crystal; symmetry; case; theory; bulk elastic modulus [GPa]; lab value
monoclinic CoPt3Ni4; No. 12; -; SevenNet-l3i5 (machine-learned potential); 244; -
black orthorhombic CsPbI3; -; -; PET-MAD-S 1.6 (machine-learned potential); 13; bulk modulus = 27.7 GPa (orthorhombic Pnma, 298 K, synchrotron XRD)
rhombohedral SrMgCu4Sn2; No. 166; -; SevenNet-l3i5 (machine-learned potential); 65; -
triclinic C6H5FN2; No. 2; -; rVV10; 14; -
cubic Mn13Sn3; No. 221; -; PET-OMat-S (machine-learned potential); 69; -
cubic Ti5Rh3; No. 229; -; PET-OMat-S (machine-learned potential); 161; -
tetragonal Nb2Ir2GaBi; No. 122; using the Nb2Co2GaBi cell parameters; r2SCAN; 325; -
CaTiH4; R-3m; on the lattice of SrTiH4; r2SCAN; 49; -
rhombohedral CdTe; No. 160; -; PBEsol; 41; CdTe (F-43m): bulk modulus = 42.1 GPa
rhombohedral ScOF; No. 166; -; r2SCAN; 166; -
hexagonal ZrFeSb; No. 186; -; SevenNet-0 (machine-learned potential); 121; -
trigonal Cd4TaNbO9; No. 158; -; PET-OMat-S (machine-learned potential); 129; -
monoclinic ordered PbS0.4Se0.4Te0.2; No. 12; -; PET-OMAD-S (machine-learned potential); 48; -
trigonal Ag2TcF6; No. 164; -; PET-MAD-S 1.6 (machine-learned potential); 60; -
InAlSe2; Cm; -; PET-OMAD-S (machine-learned potential); 23; -
monoclinic CoNi4Cu2; No. 12; -; PBEsol; 212; -
orthorhombic ordered Mg0.2Cd0.8S0.8Se0.2; No. 44; -; PBEsol; 59; -
tetragonal Ti2WFe3; No. 123; -; MACE-MPA-0 (machine-learned potential); 179; -
rhombohedral HfNbCSi; No. 160; -; MACE-MPA-0 (machine-learned potential); 160; -
orthorhombic Rh3Co5; No. 25; -; MACE-MPA-0 (machine-learned potential); 214; -
hexagonal Sc2InTe; No. 194; -; r2SCAN; 62; -
hexagonal SrLiP; No. 194; using the SrLiAs cell parameters; WC; 36; -
rhombohedral Al13C2; No. 166; -; HISS; 75; -
Ta4Al2CN; P-31m; -; PET-OMat-S (machine-learned potential); 184; -
orthorhombic TaGe; No. 71; -; PBEsol; 173; -
monoclinic CoBr3; No. 12; -; LDA; 32; -
hexagonal CaAuBi; No. 194; -; SevenNet-0 (machine-learned potential); 47; -
orthorhombic Co3Pd; No. 59; -; PET-OMat-S (machine-learned potential); 148; -
rhombohedral Mn7Co; No. 166; -; r2SCAN; 87; -
tetragonal Pd2AgSb; No. 123; -; HSE06; 126; -
Y5BSe4; I4/m; -; MACE-MPA-0 (machine-learned potential); 73; -
trigonal ordered In0.5Ga0.5S0.5Se0.5; No. 156; -; LDA; 33; -